- SrY2P in R-3m, on the lattice of CaY2P: GGA-PBEsol e-ph resistivity at room temperature (I ∥ ab) 52.80 micro-ohm cm, phonon contribution to the c-axis resistivity at room temperature 101.4 micro-ohm cm, electron-phonon coupling strength λ 0.325, electron mean free path λ (300 K) 4.130 nm